DFT results

crystal, space group, theory, remark, result, experiment
ZnCsAsSe4, "I222, orthorhombic", r²SCAN, -, volume 35.2 Å³/atom, -
Ca3Cs3H2Cl7, "P4/mmm, tetragonal", r2SCAN+rVV10, -, magnetic moment 0.00 μB/atom, -
Fe2CuTlSe4, "P4122, tetragonal", r2SCAN+rVV10, -, formation energy -0.37 eV/atom, -
Sm2Rh7, R-3m, PBE, -, bulk modulus 165 GPa, -
ZnPt2K2, "Ibam, orthorhombic", PBE, -, density 5.93 g/cm³; energy above competing phases 310 meV/atom; cohesive energy 2.75 eV/atom, -
VIn2CsS4, "I-42m, tetragonal", PBE, -, volume 30.1 Å³/atom, -
Sr2Br3, C2/m, HSEsol, -, calculated least direct gap 0.86 eV; density 3.55 g/cm³; energy above competing phases 94 meV/atom, -
Cs2CrI4, P21/c, r2SCAN+rVV10, -, calculated least direct gap 1.50 eV, -
FeLi3N2, "Ibam, orthorhombic", PBEsol, -, formation energy -0.51 eV/atom, -
NbLiI2Br4, "P1, triclinic", HSEsol, -, calculated band gap 1.67 eV, -
Ti2LiCl6, "C2, monoclinic", r2SCAN+U+rVV10, -, volume 22.0 Å³/atom, -
Li5CoNi2Si4, P-3m1, derived from the RPA on formation and cohesion (on PBEsol's orbitals), -, formation energy per Li atom by the RPA -0.83 eV, -
Pt4Gd3Si4, "Immm, orthorhombic", r²SCAN, the magnetic order is undecided, magnetic moment 0.00 μB/atom, -
rock-salt CaTe, -, r2SCAN+rVV10, -, formation energy -1.93 eV/atom, "formation enthalpy = -263.6 kJ/mol (B1, 298.15 K)"
Ba9Cs2Se9, "I4/mmm, tetragonal", r²SCAN, -, largest atomic moment 0.04 μB; magnetisation 0.01 T; size of the spin polarisation at Fermi level 40 %; lead of parallel spins over the best other order 21 meV per magnetic atom, -
Rh3Lu2Ge5, "C2/c, monoclinic", r²SCAN, -, formation energy -0.74 eV/atom, -
CuOHF, "P212121, orthorhombic", HSE06, -, calculated least direct gap 4.22 eV, -
BiYBa2O6, "R-3, rhombohedral", r2SCANh, -, calculated band gap 3.75 eV, -
LiK3GeO4, "C2, monoclinic", PBE, -, magnetic moment 0.00 μB/atom, -
BiLuBa2O6, "R-3, rhombohedral", r²SCAN, -, formation energy -2.68 eV/atom, -
TiNiNa2O4, "P2/c, monoclinic", r²SCAN, -, calculated least direct gap 2.70 eV, -
Sn4Pt2Ni3, "P3m1, trigonal", r²SCAN, -, density 11.02 g/cm³; energy above competing phases 39 meV/atom; cohesive energy 4.61 eV/atom; states at Fermi level 0.43 per eV per atom, -
CuCrCl4, P1, r²SCAN, -, density 2.91 g/cm³; cohesive energy 3.12 eV/atom, -
PdCsCl3, "Pm-3m, cubic", r2SCAN+rVV10, -, largest atomic moment 0.74 μB; magnetisation 0.00 T; lead of parallel spins over the best other order -55 meV per magnetic atom, -
VCsN2, "Fd-3m, cubic", the RPA on formation and cohesion (on r2SCAN's orbitals), -, formation energy by the RPA -0.73 eV per atom, -
ZrBr2, "R3m, rhombohedral", r2SCAN+rVV10, -, density 5.59 g/cm³; energy above competing phases -64 meV/atom; cohesive energy 4.50 eV/atom, ZrBr2 (phase not stated): density = 5 g/cm³
NbKN2, "Fd-3m, cubic", PBE, -, formation energy -0.72 eV/atom, -
V3S4, P63/m, r²SCAN, -, formation energy -1.26 eV/atom, -
Y2ScC4S, Imm2, "PBEsol, harmonic", -, "lowest optical phonon at Γ (negative if imaginary) by PBEsol 94 cm⁻¹; highest phonon at Γ without the LO shift by PBEsol 1588 cm⁻¹; lowest phonon among the waves that double the cell (negative if imaginary) by PBEsol 53 cm⁻¹; most imaginary phonon (negative, or 0 if there is none) by PBEsol 0 cm⁻¹; top of the phonon spectrum by PBEsol 1588 cm⁻¹; mean phonon frequency by PBEsol 380 cm⁻¹", -
Bi4PdRh, "Cm, monoclinic", r²SCAN, -, bulk modulus 47 GPa, -
Hf4N3, "R-3m, rhombohedral", r²SCAN, -, formation energy -1.69 eV/atom, -
NaAuO2, C2/m, r2SCANh, -, calculated least direct gap 3.01 eV; calculated band gap with spin-orbit coupling 2.65 eV; density 7.91 g/cm³; energy above competing phases 6 meV/atom, -